When Al6F34Na2Sr7 [C2/m] is calculated with r2SCAN meta-GGA, the B/G is 2.00, the vl is 5.57 km s⁻¹, the shear wave velocity is 3.05 km s⁻¹, the average sound velocity is 3.40 km s⁻¹, the ΘD is 436 K and the minimal lattice thermal conductivity (k_min) is 1.2 W/(m K).
When GaMgPd4Sc2 [R-3m] is calculated with r2SCAN meta-GGA (remark: metallic, and in good metals electrons carry most of the heat), the B/G is 3.64, the vl is 4.70 km s⁻¹, the shear wave velocity is 2.11 km s⁻¹, the average sound velocity is 2.38 km s⁻¹, the ΘD is 279 K and the minimal lattice thermal conductivity (k_min) is 0.77 W/(m K).